First-principles data

| Crystal | Symmetry | System | Method | Remark | Result |
|---|---|---|---|---|---|
| ScAl | Pm-3m | Pt migration by the vacancy mechanism, on Sc's site, paired with a vacancy of Sc | r2SCAN | - | net atomic charge of Pt from Bader analysis, lowest-energy state -3.32 e; μ(Pt) in the lowest-energy state 0 μ_B; relaxation volume Ω_rel of the lowest-energy state -17.2 Å3; minimum Pt-Al distance in the ground state 2.61 Å; minimum Pt-Sc distance in the ground state 3.33 Å |
| WSi2 | I4/mmm, no. 139 | vacancy-mediated migration of Ga, substitutional on the Si site, paired with V_Si | RPBE on r2SCAN geometries | not checked against measurements; activation energies built on it missed their lab check | Em in the (001) plane 0.66 eV; upper limit on the migration energy for diffusion in all three dimensions 1.29 eV; energy of the highest solute–vacancy exchange transition state above the lowest-energy solute–vacancy pair 0.38 eV |
| amorphous In-Ga-Zn-O (In:Ga:Zn = 1:1:2) | - | O atom (bonded to 1 Ga and 2 Zn; 3.73 Å from the defect) at interstitial H (charge +1; as a hydroxyl; nearest metals Ga at 2.4 Å, Zn at 2.5 Å, Ga at 2.7 Å, Zn at 2.8 Å and In at 2.9 Å) | HSE06 on r2SCAN geometries | such values missed their lab check; a learned potential made the glass | ¹⁷O quadrupole coupling constant (C_Q) 4.89 MHz |
| InGaZnO4 | P2/m | W on In's site next to Zn on Ga's site, with its cations ordered, on the In site with 6 O neighbours at a mean 2.19 Å, net spin 1 μB at charge +1 and 2 μB at charge 0, in a metastable form at charge +1 | r2SCAN | one charge would lose its carrier to a band; this method missed its lab check | donor level (+/0) above Ev 2.08 eV; donor level (+/0) below Ec -0.29 eV |
| N on O's site near the interface of amorphous HfO2 on amorphous In3GaZn2O8 | - | 0.5 Å into the amorphous In3GaZn2O8 from interface 1, at a site bonded to 1 Ga + 1 Hf + 1 Zn, Fermi level at the VBM of amorphous In3GaZn2O8, against N2 molecules and O2 molecules | HISS | one site in one model; includes a wider rearrangement of the stack; not converged with the cell's size; its depth differs with its charge; not checked against measurements | formation energy of the defect with charge q = +4 -2.57 eV |
| reaction Cu(CH3CH(CH2)CH3)* + H* → Cu* + CH3CH(CH3)CH3* on Al/Cu-terminated θ-CuAl2(101) | - | - | harmonic transition-state theory on RPBE//rev-vdW-DF2 | the barrier may be far too high, as the path may not begin at the reactant's lowest pose; the path may not begin at the reactant's pose | log10(k_rev/s⁻¹) at 300 °C, per site at unit coverages -1.9 |
| a free-standing (100) film of 6 cation layers cut from polar orthorhombic (Pca21) ZrO2 | - | polar axis c, 1×2 cell, bare, doped with 1 Sn for Zr per 51 Å² cell, dopants in the middle layers | one-shot HSE06 on r2SCAN+rVV10 orbitals and geometries | not checked against measurements; the doped film is only metastable | solution energy (taking up rutile SnO2 and giving off monoclinic ZrO2) 0.276 eV per Sn |
| interstitial hydrogen in amorphous indium tin oxide (In:Sn = 9:1) | - | EF at the CBM, referenced to ½H2 | r2SCAN | a learned potential made the glass; not checked against measurements | standard deviation over samples of the lowest formation energy among all sites, charge +1 0.16 eV; standard deviation among samples of the energy of formation at the energetically most favourable site for charge -1, considering only hydridic H at charge -1 0.18 eV |
| a single Pt adatom on Cu(100) under 1.5% of biaxial compression | - | - | r2SCAN+rVV10 | not checked against measurements | activation energy for adatom hopping along the easiest direction 0.964 eV; activation energy for adatom exchange with a surface atom 0.973 eV |
| AlN(10-10), with one NH2 on each top Al and one H on each top N | - | reaction N-H* + BCl3 → N-BCl2* + HCl (first ligand exchange), 0.93 nm² cell | rev-vdW-DF2//r2SCAN+rVV10 | r2SCAN+rVV10 missed its lab check on barriers; the path ends above the lowest product, and the step's own rise may be far lower | overall Ea (max. rise from any state to a later state, incl. desorption) 1.23 eV |
| amorphous ternary oxide containing indium and zinc in a mole ratio of 1 to 2 | - | O atom (bonded to 1 In and 3 Zn; 3.71 Å from the defect) at an O vacancy (charge +2; the missing O was bonded to 4 Zn; nearest metals Zn at 2.0 Å, Zn at 2.4 Å, Zn at 2.8 Å, Zn at 2.8 Å and Zn at 3.1 Å) | LAK on r2SCAN geometries | such values missed their lab check; a learned potential made the glass; includes a lasting rearrangement of the glass; the sign means little, as η is near 1 | ¹⁷O quadrupole coupling constant (C_Q) 2.47 MHz |
| bare (010) surface of NiSi (space group Pnma, b < a and b < c) | - | S atom (in F2S; bonded to 2 F, and to Ni of the surface) of reacted SF4 (split into F2S (on Ni) and 2 × F (on Si)), adsorption density 0.89 nm⁻² | r2SCAN ΔSCF on r2SCAN+rVV10 geometries | not checked against measurements; the thin slab distorts; the surface is metastable, as it has a lower form; other products may be lower | shift in S 2p3/2 core ionisation energy (binding energy plus adsorbate-free surface work function) relative to sulfur attached to 4 F in SF4 gas -7.82 eV; S 2p3/2 binding-energy shift excluding final-state relaxation, with the pre-adsorption surface work function added (reference: S bonded to 4 F in gas-phase SF4) -3.28 eV; final-state (FS) term of the S 2p3/2 CLS (ref. S bound to 4 F in SF4 gas, adsorbate-free surface WF added) -4.54 eV |
| Ru2Al3 | I4/mmm | C trapped at a vacancy of Ru | RPBE on rescaled r2SCAN geometries | not checked against measurements | log10 of the vacancy concentration per host atom required to trap 50% of the C at 100 °C -6.4; log10 of the vacancy concentration per host atom required to trap 50% of the C at 400 °C -3.8; log10 of the vacancy concentration per host atom required to trap 50% of the C at 800 °C -2.6 |
| amorphous ternary oxide containing indium and zinc in a mole ratio of 1 to 1 | - | O atom (bonded to 1 In and 2 Zn; 3.42 Å from the defect) at interstitial H (charge +1; as a hydroxyl; nearest metals In at 2.6 Å, In at 2.6 Å, In at 2.8 Å, Zn at 2.9 Å and Zn at 3.1 Å) | r2SCAN | not checked against measurements; a learned potential made the glass; without the cell's charged background, about 0.2 eV higher per unit of positive charge; with the core hole its sign may differ | O 1s XPS binding energy shift (initial-state approximation) referenced to the mean of all O sites in the defect-free film -0.04 eV; initial-state ΔBE(O 1s) vs. the same atom without the defect 0.00 eV |
| gaseous Co(acac)(C2H4) | - | name: (acetylacetonato)(ethylene)cobalt | binary-encounter-Bethe (BEB) theory on G0W0 levels//ωB97X-D3(BJ) | not checked against measurements | peak value of the total electron ionisation cross-section Q_ion 25.7 Å²; position of the maximum in the electron ionisation cross-section 84 eV |
| intermediate in the gas-phase formation of TiClF3 and TiCl3F from TiF4 and TiCl4 via ligand exchange | - | singlet, with both the reactant and the product bonds | PBE0-D3(BJ)//ωB97X-D3(BJ) | not checked against measurements | enthalpy at 298 K with respect to the infinitely separated reactants -3.7 kJ/mol |
| adsorbate-free β-Si3N4(0001) | - | C atom (bonded to 3 H and N; C-N 1.49 Å) of intact adsorbed Hf(NEtMe)4, adsorption density 0.67 nm⁻² | PBEsol ΔSCF on r2SCAN+rVV10 geometries | its lab check passed, but had no case like this; the surface is metastable, as it has a lower form; partly dissociated, with a bond stretched by over 18% | BE(C 1s) relative to E_vac of the surface prior to adsorption (single-line experimental calibration) 290.40 eV |
| monolayer MoS2 with an areal density of 0.7 nm⁻² of O substituted on the S sublattice | - | recoil ejection of Mo from the surface, outward kick perpendicular to the surface on the Mo atom (5 Mo-S plus 1 Mo-O surface bonds, 1.63 Å below the top atom), 1.40 nm² supercell at 0 K | PBEsol on r2SCAN geometries | not checked against measurements | vertical dissociation energy for removing a neutral molybdenum atom at fixed geometry 15.27 eV |
| monoclinic HfO2 | P21/c | vacancy of Hf next to interstitial H, net spin 0 μB at charge +1 and 1 μB at charge 0, in a metastable form at charge +1 | HISS + one-dimensional multiphonon theory with HSE06 coupling | may be a broken-symmetry spin state; the host also self-traps holes; from an extrapolated curve; near or past the s-wave limit, so it only shows fast capture; such values missed their lab check badly, and real capture can be far faster | σp (direct multiphonon, 300 K, q = 0) 8.3e-15 cm² |
| cassiterite (SnO2) | - | Mo incorporated on the Sn sublattice, charge 0, spin 1, about C2h symmetry, nucleus: Mo with 6 O at 2.01 to 2.06 Å, part of the defect and with the most spin | PBEsol on HSE06 geometries | not a gapped ground state in this method | spin density integrated over the atom's Voronoi cell 1.295 electrons |
| chlorine incorporated in place of oxygen in an amorphous Ga-Zn-O network (Ga-to-Zn ratio of 1 to 1) | - | at an O position whose bonds measured 1.92 and 1.96 Å to Ga and 2.00 and 2.21 Å to Zn before the defect was created | HSE06 | a learned potential made the glass; not checked against measurements; one site in one model | Fermi level, counted upwards from the conduction band minimum, at which the ion takes two electrons and parts into a neutral O vacancy and a distant ion (charge +1) 0.71 eV |
| clean Ge(001)-2×1 | - | reaction Si3H8(g) → Si3H7* + H* (dissociative adsorption) at neighbouring atoms of two dimers in one row (bare Ge and bare Ge), 2.56 nm² cell | RPBE//r2SCAN+rVV10 | not checked against measurements | E_ads before reaction (negative = bound) 0.67 eV; ΔE_rxn from the separated reactants to the product -0.39 eV |
| gaseous AlMe2(SiH3) | - | name: dimethyl(silyl)aluminium | G0W0@ωB97X-D3(BJ)//ωB97X-D3(BJ) | not checked against measurements | binding energy of occupied level 8 counted down from the HOMO, degenerate levels counted once 21.9 eV |
| intermediate in the aqueous cleavage of the Si-O bond of Si(OH)3-OSi(NH2)3 (a cluster model of silicon oxynitride) by acid hydrolysis with H3O⁺ | - | 3 further explicit waters, etchant at 1 mol/L, associative path; at this point: adduct | B3LYP-D4/C-PCM | - | Si–O distance to the leaving group 1.764 Å |